LAK predicts that Lu5NiPb3 (P63/mcm) (r2SCAN structure) has an average Fermi velocity of 3.60 ×10⁵ m/s.
PBEsol on HSE06 geometries predicts that a C-on-Al substitution (C_Al) in alpha-alumina (charge +2, spin 1/2, about C1 symmetry, nucleus: C with 3 O at 1.29 to 1.30 Å, part of the defect, 2.85 Å from the atom with the most spin) has an isotropic HFCC for ¹³C of -0.33 MHz, a dipolar part of the ¹³C hyperfine interaction, (A∥ − A_iso)/2 of 0.54 MHz and an integrated spin magnetization in the atom's Voronoi volume of 0.000 electrons.
HSE06 hybrid DFT predicts that polar orthorhombic (Pca21) HfO₂ with Fe on 18.8% of the cation sites and compensating vacancies on 4.69% of the O sites (fully relaxed Hf₂₆Fe₆O₆₁ supercell, one special quasi-random structure) (remark: not checked against measurements) has an ε_∞ (mean) of 4.52.
optB88-vdW//r2SCAN+rVV10 predicts that the reaction N-H* + WOCl4 → N-WCl4(OH)* on amorphous Si₃N₄ film surface with NH₂ and NH site densities of 4.3 and 4.3 nm⁻², respectively (1.16 nm² of surface per supercell) (remark: r2SCAN+rVV10 missed its lab check on barriers; its edge-sharing tetrahedra may be unusually reactive; one patch of a glass that a learned potential made; other bonds change too; the slab has a lower form) has an apparent barrier (transition state vs. separated reactants) of -0.61 eV.
transition-state theory on PBEsol predicts that a single Mo adatom on the Ru(0001) surface whose outermost layer is one-quarter Mg (remark: not checked against measurements; the added element's arrangement is assumed; the prefactor is assumed, and may be tenfold off) has an exchange rate per path with a surface atom at 25 °C of 1.3e-33 s⁻¹, an exchange rate per path with a surface atom at 100 °C of 1.9e-24 s⁻¹, an exchange rate per path with a surface atom at 250 °C of 4.9e-14 s⁻¹ and an exchange rate per path with a surface atom at 400 °C of 2.9e-08 s⁻¹.
rev-vdW-DF2 gives the reaction AlH(N(CH3)2)2* → AlH(N(CH3)2)* + N(CH3)2* on Al-terminated θ-CuAl2(001) an Al-N bond length in the transition state (breaking bond) of 3.51 angstrom, an abs(ν_imag) at the TS, rigid slab of 59 1/cm, a net QTAIM charge on the adsorbate in the transition state of -0.68 e and a ZPE difference between transition state and initial state of -0.07 eV.
r2SCAN ΔSCF predicts that the nearest metal to an H on metal at an O vacancy holding two H (charge +2) in In-Ga-Zn oxide (amorphous, 1:3:6 metal atomic ratio) (remark: not checked against measurements; a learned potential made the glass; without the cell's charged background, about 0.2 eV higher per unit of positive charge; some sites aren't minima in HSE06; some sites include a lasting rearrangement of the glass) has a mean Ga 2p core-level binding-energy shift over 4 Ga sites (relative to the Ga mean in the defect-free film) of 0.40 eV, a lowest shift in Ga 2p core-electron binding energy (ΔCEBE) among 4 gallium sites, measured from the gallium mean in the defect-free film of 0.13 eV and a Ga 2p core-level binding energy shift relative to the Ga average in the defect-free film (maximum over 4 sites where the atom is Ga) of 0.67 eV.
DFT (PBEsol) gives the Ruddlesden-Popper phase Sr₄Ti₃O₁₀ ((001) film clamped to the lattice of SrMoO3, space group Aea2, the ideal Ruddlesden-Popper cell's axes a ≤ b) (remark: the same calculation in PBEsol on the r2SCAN+rVV10 structure missed its lab check) a clamped-ion permittivity ε_∞,a of 5.44, a relative permittivity at optical frequencies for E ∥ b of 5.44 and a c-axis electronic dielectric constant of 5.45.
HSE06 ΔSCF on r2SCAN+rVV10 geometries gives a surface O atom (bonded to H and Al; accepting an H bond from N; level with the surface's top heavy atom; one of 6 alike) of OH/H-terminated AlN(101̄0) (one OH on each top-layer Al, one H on each top-layer N) (remark: its lab check passed, but had no case like this; the surface is metastable, as it has a lower form) an O 1s ionization potential (IP, relative to vacuum, aligned to one experimental line) of 536.41 eV.
optB88-vdW//r2SCAN+rVV10 gives the reaction [C6H6N]* + CoCp2 → C5H5* + [C6H6N]Co(C5H5) (CoCp2 = bis(cyclopentadienyl)cobalt) at a full inhibitor layer of aniline (bound by aniline → C6H6N* + ½ H2; 5.4 per nm²) on clean Cu(111) (1.48 nm² of surface per supercell) (remark: not checked against measurements; a surface atom is drawn up, over an unknown barrier; an inhibitor lifts off the surface, over an unknown barrier; from a constrained structure, not a true saddle) an apparent barrier (transition state vs. separated reactants) of 2.30 eV and an energy barrier with respect to the adsorbed state of 3.07 eV.
r2SCAN on r2SCAN+rVV10 geometries gives a surface Si atom (bonded to 4 O, and to N of the adsorbate; 1.0 Å below the adsorbate-free surface's top heavy atom) beside intact adsorbed HfCp(NMe2)3 on dried amorphous SiO2, with strained, exposed Si and 1.4 free OH per nm² (coverage 0.69 per nm²) (remark: one small patch, and a learned potential made the glass; the surface is metastable, as it has a lower form; partly dissociated, with a bond stretched by over 18%) a ground-state Bader charge of Si of 3.19 e and a net Bader charge of the core-ionized silicon atom, core-hole charge included of 3.25 e.
HSE06 on r2SCAN+rVV10 geometries predicts that wurtzite ZnO alloyed with Mg at 33.3% of the cation sites ((0001) film under +3% biaxial strain, one quasirandom Zn₃₂Mg₁₆O₄₈ supercell, lowest of the unconstrained polarization-reversal paths found, 48 f.u. reversed) (remark: not checked against measurements) has a switching barrier E_b of 51.0 meV per formula unit.